Calculations on orthorhombic Nb2Co5Ni in Cmmm with PBEsol+DMFT yield a largest lasting moment of a d shell in the paramagnet of 0.469 μB, a largest instantaneous moment of a d shell of 1.738 μB and a mass enhancement of the quasiparticles of 1.698.
Calculations on Heusler Co2MnGa (under uniaxial strain of +1.5% in the [111] direction) with PBEsol+DMFT yield a largest lasting moment of a d shell in the paramagnet of 3.313 μB and a largest instantaneous moment of a d shell of 3.521 μB.
Calculations on Sc2V2O7 in C2/m with PBEsol+DMFT yield a largest lasting moment of a d shell in the paramagnet of 0.816 μB, a largest instantaneous moment of a d shell of 1.607 μB and a mass enhancement of the quasiparticles of 2.591.
Calculations on ZrTiGe2Sb2 in P4mm with PBEsol+DMFT yield a largest lasting moment of a d shell in the paramagnet of 0.097 μB, a largest instantaneous moment of a d shell of 1.639 μB and a mass enhancement of the quasiparticles of 1.063.
Calculations on tetragonal Ti2InGa in P4/mmm with PBEsol+DMFT yield a largest lasting moment of a d shell in the paramagnet of 0.273 μB, a largest instantaneous moment of a d shell of 1.653 μB and a mass enhancement of the quasiparticles of 1.310.
With PBEsol+DMFT, we obtain for rhombohedral VPbO2 in R-3m (under uniaxial strain of -1% in the [11-20] direction) a largest lasting moment of a d shell in the paramagnet of 1.948 μB and a largest instantaneous moment of a d shell of 2.161 μB.
Calculations on TaNbMn in Imma with PBEsol+DMFT yield a largest lasting moment of a d shell in the paramagnet of 1.020 μB, a largest instantaneous moment of a d shell of 2.263 μB and a mass enhancement of the quasiparticles of 1.856.
Calculations on 2H-CrS2 in P63/mmc with PBEsol+DMFT yield a largest lasting moment of a d shell in the paramagnet of 0.087 μB and a largest instantaneous moment of a d shell of 1.955 μB.